Calculated properties

[HSEsol] Co8Ge4Li3Zn (I4/mmm, #139) (remark: doubtful: it includes the strain energy of another functional's geometry): mixing enthalpy with respect to P4/mmm Co2ZnGe and P4/mmm Co2LiGe = -36.84 meV per atom